clean Ge(001)-(2×1) under +1.5% biaxial strain, reaction GeH4(g) → GeH3* + H* (dissociative adsorption) at the two atoms of one dimer (bare Ge and bare Ge), periodic surface cell, 2.64 nm² by r2SCAN+rVV10 => d(Ge–Ge) at the TS (bond formed) 2.90 Å, transition-state interatomic distance of the H–Ge bond made in the reaction 1.70 Å, R(Ge-H) in the transition-state geometry, bond broken 1.81 Å, lower bound on the size of the imaginary frequency along the reaction coordinate at the TS 288 cm⁻¹